{"formula": "LiMn(AsO4)(CO3)", "sg": "P21", "xc": "r2SCAN+U shifted to the HSE06 gap", "589 nm index of refraction with vibration direction approximately normal to (100)": 1.85, "refractive index along the b axis at 589 nm": 1.88, "n at 589 nm along the indicatrix axis 8° from the crystallographic c axis": 2.09}
{"formula": "SrMgIn", "sg": "C2/m", "xc": "r2SCAN meta-GGA", "Sr-4d N(E_F) per eV per Sr atom": 0.62, "In-5s N(E_F) per eV per In atom": 0.033, "In-5p N(E_F) per eV per In atom": 0.74}
{"formula": "MgO6TeW", "sg": "No. 146", "xc": "r2SCAN+rVV10", "average Bader volume per Mg atom [Å³]": 4.5, "average Bader volume per W atom [Å³]": 9.3, "average Bader volume per Te atom [Å³]": 17.1, "average Bader volume per O atom [Å³]": 15.5}
{"formula": "rubidium gadolinium iron oxide RbGdFeO3", "sg": "No. 11", "xc": "r2SCAN+U", "average Bader volume per Rb atom [Å³]": 27.1, "average Bader volume per Gd atom [Å³]": 15.1, "average Bader volume per Fe atom [Å³]": 11.0, "average Bader volume per O atom [Å³]": 17.8}